DFT results

r²SCAN+rVV10 predicts that monoclinic Sc12CsSi2Te12 (P21/m, monoclinic) has an E_form of -1.3 eV per atom.
r2SCAN gives rhombohedral TaBaF6 (R-3, rhombohedral) an E_form of -3.7 eV per atom.
r2SCAN gives tetragonal Sc2P3N7 (P-421m, tetragonal) an E_form of -1.2 eV per atom.
r2SCAN predicts that trigonal Hf5Sc2RbN8 (P-3m1, trigonal) has an E_form of -1.8 eV per atom.
r2SCAN predicts that orthorhombic SiTe2 (Ibam, orthorhombic) has an E_form of -0.1 eV per atom.
r2SCAN predicts that hexagonal Ta4CN3 (P63/mmc, hexagonal) has an E_form of -1.1 eV per atom.
r2SCAN predicts that monoclinic B13N11 (C2/m, monoclinic) has an E_form of -1.1 eV per atom.
HSE06 predicts that monoclinic ReNb3La12O28 (Pm, monoclinic) has an E_form of -3.3 eV per atom.
r2SCAN gives orthorhombic W3Cr2O12 (Pbcn, orthorhombic) an E_form of -2.3 eV per atom.
r²SCAN+rVV10 predicts that orthorhombic InZnY3CaSe8 (Pmn21, orthorhombic) has an E_form of -1.7 eV per atom.
r²SCAN+rVV10 predicts that rhombohedral BiSnZnSb (R3m, rhombohedral) has an E_form of 0.0 eV per atom.
HSE06 predicts that MgBe2Te3 (Cmc21) has an E_form of -0.6 eV per atom.
r2SCAN gives Ba2SrGe2O7 (I4/mmm) an E_form of -2.5 eV per atom.
LDA gives cubic Pd2ScY (Fm-3m, cubic) an E_form of -0.9 eV per atom.
r2SCAN predicts that monoclinic HfRaSe3 (C2/m, monoclinic) has an E_form of -1.9 eV per atom.
r²SCAN+rVV10 predicts that cubic RuCa2H6 (Fm-3m, cubic) has an E_form of -0.7 eV per atom.
r2SCAN gives monoclinic Os3As4S2 (P21/c, monoclinic) an E_form of -0.2 eV per atom.
r²SCANh predicts that triclinic V2AgO6 (P-1, triclinic) has an E_form of -2.0 eV per atom.
r2SCAN predicts that monoclinic AlYCaGeO6 (Pc, monoclinic) has an E_form of -3.1 eV per atom.
r2SCAN gives orthorhombic Al8LaSr3 (Cmcm, orthorhombic) an E_form of -0.3 eV per atom.
r2SCAN gives orthorhombic Au2BaGeS4 (I222, orthorhombic) an E_form of -0.9 eV per atom.
r2SCAN gives rhombohedral WNaSiBP4 (R3m, rhombohedral) an E_form of -0.4 eV per atom.
r2SCAN predicts that ScCuSn (F-43m) has an E_form of -0.6 eV per atom.
r2SCAN predicts that orthorhombic Cu3B5O9 (P212121, orthorhombic) has an E_form of -1.9 eV per atom.